tetragonal Bi4 Ca8 H2 O1 (space group I4/mmm)
functional: r2SCAN+rVV10
calculated E<sub>gap</sub>: 1.0 eV

orthorhombic Al2 Ge1 S6 Sn1 (space group Fdd2)
functional: r2SCAN+rVV10
magnetic moment per atom: 0.0 μB/atom

ilmenite NaSbO3 (space group R-3)
functional: r²SCAN
formation energy per atom: -1.8 eV/atom

monoclinic FeAsO4 (space group P21/c)
functional: HSE06
calculated E<sub>gap</sub>: 4.2 eV